scheelite-type SrMoO4 (I41/a) / GW (G0W0@r2SCAN) / theoretical bandgap: 6.0 eV
stibnite Sb2S3 (Pnma) / r2SCAN+D4 / theoretical bandgap: 1.5 eV; vs experimental value: band gap = 1.78 eV (direct)